At the hybrid DFT (HSE06) level, NiCuAl [Imm2] (on the lattice of PtCuAl) shows an electronic density of states near the Fermi level (within about 0.2 eV) of 0.331 states/eV per atom and a Fermi-surface average of v_F of 8.719 10⁵ m/s.
According to r²SCAN+D3(BJ), orthorhombic HgSbS3 [Cmc2_1] (with the lattice vectors of InSbS3) (remark: doubtful: differences from other cells or methods may come from unequal k-meshes, smearings or other settings; without LO-TO splitting) has a highest optical phonon frequency at Γ of 347 1/cm.
According to optB88-vdW, ZrW2S6 [C2/m] has a mean atomic volume of 19.9 Å^3/atom.
At the r²SCAN+D4 level, trigonal Ag3RbTe2 [P-3m1] ((0001) plane strained biaxially by -0.8%) (remark: without LO-TO splitting) shows a highest optical phonon frequency at Γ of 229 1/cm.
At the DFT (r2SCAN) level, orthorhombic AlBN2 [Pmn2_1] (16 GPa) shows a lattice constant a of 2.772 Å, a b lattice parameter of 4.967 Å, a c-axis lattice parameter of 4.406 Å, a theoretical density of 3.603 g/cm³, an average nearest-neighbor distance ⟨d_NN⟩ of 1.612 Å and a minimum first-shell coordination distance d_min of N of 1.529 Å.
According to DFT-PBEsol, Sn6S5Se [C2/m] has a heat of formation of -0.46 eV/atom.
At the PET-MAD-S 1.6 (machine-learned potential) level, hexagonal AuNaF2 [P6_3/mmc] shows a heat of formation of -1.71 eV/atom.
According to hybrid DFT (HSE06), monoclinic MgPbSSe [C2/m] (remark: without LO-TO splitting) has a highest optical phonon frequency at Γ of 341 1/cm.
According to hybrid DFT (HSE06), cubic Sn2Ag [Fm-3m] ((111) plane strained biaxially by -1.6%) (remark: without LO-TO splitting) has a highest optical phonon frequency at Γ of 124 1/cm.
According to DFT-PBEsol, Cu2SiSe3 [Imm2] (at 2 GPa) has an electronic density of states near the Fermi level (within about 0.2 eV) of 0.100 states/eV per atom.
In experiments on NiMnF6 (R-3), the saturation moment per atom is 0.569 μB (LiSbF6 type, 4.2 K, magnetization vs 1/H). According to BLYP, rhombohedral NiMnF6 [R-3] has a net magnetization of 0.62 μ_B/atom.
At the B1WC level, monoclinic CdPb4Te2Se3 [Cm] (remark: doubtful: it includes the strain energy of another functional's geometry) shows an excess enthalpy over a mechanical mixture of I4/m Pb4CdTe5 and I4/m Pb4CdSe5 of 20.54 meV per atom.